Simulation summary

HfTiNbN3 [#44], (0 1 0) surface plane, 8.7 Å thick film
functional: PBEsol
remark: doubtful
electronic DOS in a window of about ±0.2 eV centered on the Fermi energy: 0.461 states/eV per atom

hafnium(III) nitride [#194], neutral vacancy on the N sublattice (V_N), calculated in a cell of 36 atoms
functional: PBEsol
electronic DOS in a window of about ±0.4 eV centered on the Fermi energy: 0.265 states/eV per atom